r2SCAN meta-GGA run on Na₃Ni₂O₅ (space group #12) finished: crystallographic density D_x = 4.41 g/cm3, decomposition energy (negative if stable) = 46 meV atom⁻¹, cohesive energy = 4.02 eV/atom, Fermi-level density of states = 0.22 per eV per atom
r2SCAN+rVV10 run on Ca₂HfO₄ (space group #14) finished: crystallographic density D_x = 5.55 g/cm3, decomposition energy (negative if stable) = 52 meV atom⁻¹, cohesive energy = 6.75 eV/atom
r2SCAN meta-GGA run on Na6Si2O7 (space group P-1) finished: crystallographic density D_x = 2.73 g/cm3, decomposition energy (negative if stable) = 7 meV atom⁻¹, cohesive energy = 4.76 eV/atom
r2SCAN+rVV10 run on Tl2Ag2TeS (space group Pm) finished: crystallographic density D_x = 8.48 g/cm3, decomposition energy (negative if stable) = 24 meV atom⁻¹, cohesive energy = 3.01 eV/atom